Compound & Symmetry & System & Theory & Result \\
\hline
orthorhombic Cs4Mg2Cd2Sb3As & No. 42 & at 1.5 GPa & vdW-DF2 & calculated direct band gap 0.386 eV \\
GaBSi4Sb2 & I-4 & - & WC & calculated E_g 0.00 eV \\
tetragonal RuCo8 & No. 139 & - & SevenNet-l3i5 (machine-learned potential) & G_Hill 77.59 GPa; Young's modulus E in the Hill approximation 199.7 GPa; elastic stiffness coefficient c11 291.9 GPa; elastic stiffness coefficient c12 36.71 GPa; elastic stiffness coefficient c13 140.0 GPa; elastic stiffness coefficient c33 188.7 GPa \\
Ge2H8N2 & P21/c & at 2 GPa & LDA & directional harmonic mean hole mass ⟨1/m_h*⟩⁻¹ 1.245 m0 \\
monoclinic CoB2O4 & No. 15 & 90-degree spiral spin configuration & PBEsol+U & net magnetic moment μ 0.00 Bohr magnetons per atom \\
monoclinic Nb8Al & No. 12 & - & SevenNet-0 (machine-learned potential) & average volume per atom 18.0 Å3/atom \\
tetragonal Hf2FeNi9 & No. 123 & - & SOGGA & calculated E_g 0.00 eV \\
tetragonal Ti2Ir2Co2MgGa & No. 115 & - & PET-OMat-S (machine-learned potential) & formation enthalpy -0.58 eV atom⁻¹ \\
InGaBi2 & Fdd2 & - & MACE-MPA-0 (machine-learned potential) & average volume per atom 35.6 Å3/atom \\
rhombohedral SrB2PbO6 & No. 148 & +3% biaxial strain parallel to (0001) & r2SCANh & calculated direct band gap 3.875 eV \\
orthorhombic La2CuO4 & - & under biaxial strain of +3% in the (001) plane, other dimensions fixed & PBEsol & density of states within about 0.4 eV of the Fermi energy 0.156 states/eV per atom; elastic strain energy 22.37 meV per atom; average in-plane stress (σ_xx + σ_yy)/2 (tensile > 0) 8.590 GPa \\
orthorhombic ScIn2S4 & No. 74 & strained +4.5% in shear between [100] and [001] & MACE-MPA-0 (machine-learned potential) & elastic strain energy 2.801 meV per atom; shearing stress 0.843 GPa \\